r²SCAN gives fcc Cu Σ3(112)[1-10] symmetrical tilt grain boundary with Mg solute (areal solute density 1/0.63 nm⁻²) (remark: not checked against measurements) a segregation energy to the free surface, referenced to a substitutional solute in bulk Cu, without solute migration to another surface site after cleavage (negative favours segregation) of -0.42 eV.